DFT results

According to r2SCAN meta-GGA, ordered Ta0.5Nb0.5C (No. 187) has a density of states within about 0.2 eV of the Fermi level of 0.407 states/eV per atom and a mean Fermi velocity of 6.576 10⁵ m/s.